1. Ac2Ir3Sn5 in Ibam, #72: r2SCAN density 11.36 g/cm³, energy above competing phases 14 meV/atom, cohesive energy 5.12 eV/atom, states at Fermi level 0.46 per eV per atom
2. V5Pt in C2/m, #12: r2SCAN elongation of the equilibrium shape 1.03, flatness of the equilibrium shape 1.03, mean surface energy of the equilibrium shape 2.85 J/m², formation energy of a 5 nm particle -0.025 eV per atom, sphericity of the equilibrium shape 0.96
3. BaCa2O3 in P-3m1, #164: HSE06 calculated least direct gap 4.07 eV
4. PbTi2O5 in Pmmn: r2SCAN volume 14 Å³ per atom